First-principles data

Formula & Symmetry & experiment & Theory & Total (electronic + ionic) dielectric constant \\
\hline
SrMn(CO$_3$)$_2$ & P-1 & - & r2SCAN+U, with HSE06's ε∞ & 9.9 \\
ZnSiO3 & Pnma & - & PBE0 & 19.1 \\
Zn$_3$Te$_2$S & Cmc2$_1$ & - & r2SCANh & 9.6 \\
MgAl$_2$Ti$_3$O$_{10}$ & Amm2 & - & HSE06 & 18.6 \\
ordered Ba$_{0.75}$Sr$_{0.25}$ZrO$_3$ & P4$_2$/nmc & - & r²SCAN & 53.1 \\
cubic Sc2O3 & Ia-3 & static permittivity = 14 (bixbyite) & r2SCAN0 & 13.6 \\
CsTl4InAl4Ge5O20 & P-4 & - & HSE06 & 11.9 \\
LaAlN$_2$ & I-42d & - & HSE06 & 24.6 \\
La2WO6 & P31c & - & r2SCANh & 36.5 \\
AlCrV$_2$O$_8$ & C2/m & - & r2SCAN+U, with HSE06's ε∞ & 9.8 \\
ordered CuSn$_{0.5}$Si$_{0.5}$S$_2$ & P3$_1$21 & - & r2SCANh & 39.8 \\
LuO(NO$_3$) & I-4 & - & r2SCANh & 4.6 \\
SrRu$_2$O$_6$ & P-31m & - & r2SCAN, with HSE06's ε∞ & 18.2 \\
nickel titanium trioxide & R3c & NiTiO3 (R-3): static permittivity = 17.8 (ceramic, microwave frequency (GHz)) & r2SCAN+U, with HSE06's ε∞ & 21.7 \\
ZnTiMoO6 & R3 & - & r2SCANh & 21.0 \\
SrLaZrTaO$_4$N$_2$ & Pc & - & HSE06 & 61.8 \\